Formula; Symmetry; System; Theory; Remark; Result; experiment
NbMoCN; C2; -1% biaxial strain in the (001) plane; rSCAN; -; atomic volume 10 Å³/atom; -
molybdenum(IV) sulfide; -; two-dimensional crystal; BLYP; -; ionization potential (IP) 5.7 eV; -
Ga10Pt2ScY; Pmmm; -; PET-OMat-S (machine-learned potential); -; "G_Hill 35.36 GPa; Young's modulus (Voigt–Reuss–Hill average) 92.82 GPa; Poisson's ratio (Voigt–Reuss–Hill average) 0.312; speed of sound (longitudinal, polycrystalline) 4.064 km s⁻¹; shear sound speed (polycrystalline) 2.123 km s⁻¹; θ_D from elastic constants 267.6 K"; -
Na3AsP2H18; P-3m1; -; DFT-HSE06; -; theoretical E_g (direct) 1.548 eV; -
ordered In0.5Ga0.5S; P-6m2; +4.5% biaxial strain parallel to (0001); PBE+D3(BJ); -; atomic volume 25 Å³/atom; -
SnPbPSb; R3m; -; RPBE+D3; -; atomic volume 37 Å³/atom; -
NiCo2Fe; P4/mmm; cell parameters taken from FePt2Ni; DFT-PBEsol; -; "average distance from each atom to its closest neighbor 2.633 Å; average of the 12 shortest interatomic distances from the Co site 2.654 Å"; -
ordered MgTe0.75S0.25; Cm; -; r²SCAN+rVV10; -; CBM effective mass 0.29 m0; -
ordered Bi2S1.5Se1.5; -; two-dimensional crystal; DFT-PBE; -; electron affinity (EA) 5.2 eV; -
ZnK4P2; R-3m; +3% shear, axes [0001] and [1-100]; SCAN; -; "energy difference ΔE with respect to the unstrained lattice 0.474 meV/atom; shear stress σ_s 0.145 GPa"; -
VTiNb2O8; Cm; -; MACE-MPA-0 (machine-learned potential); -; atomic volume 13 Å³/atom; -
β-gallium(II) selenide; P63/mmc; -; MACE-MPA-0 (machine-learned potential); doubtful: it includes the strain energy of another functional's geometry; enthalpy of formation -0.6 eV/atom; GaSe (phase not stated): formation enthalpy -146.4 kJ/mol, or -0.7587 eV/atom (298 K)